| Compound | Space group | Case | Functional | Density of states within about 0.4 eV of the Fermi energy [states/eV per atom] |
|---|---|---|---|---|
| Ti$_{8}$C$_{3}$N$_{4}$ | C2/m | - | optB88-vdW | 0.347 |
| RhCu2 | P-3m1 | - | DFT (PBEsol) | 0.776 |
| HfTiGaC | P-3m1 | $\mathrm{Ge_{C}}$ (next to 6 Ti), 1 out of 8 | r²SCAN+D3(BJ)-ATM | 0.359 |
| W$_{2}$Ir$_{5}$Pt | Amm2 | $\mathrm{Rh_{Ir}}$ (site 2 of 3), 1 out of 20 | r²SCAN+SOC | 0.656 |